With r2SCAN, we obtain for a gallium atom occupying a silicon lattice site in α-Si3N4 (space group P31c, trigonal) (6c Wyckoff site, 4 N neighbors, mean distance 1.73 Å) (remark: this charge state isn't settled) a minimum Ga–N interatomic distance in charge state -3 of 1.85 angstrom and a Δr(Ga) from the lattice site, q = -3 of 0.05 angstrom.